Simulation summary

Formula	System	Method	Remark	Isotropic ²⁹Si hyperfine coupling a [MHz]	Axial ²⁹Si hyperfine coupling b (A∥ = a + 2b) [MHz]
beta-CSi	Be-for-Si substitution, 3C polytype, charge 0, spin 1, about C2v symmetry, nucleus: Si with 4 C at 1.87 to 1.90 Å, 1.87 Å from the atom with the most spin, mean of 2 alike	HSE06	the isotropic part lacks core polarization	11.3	-0.76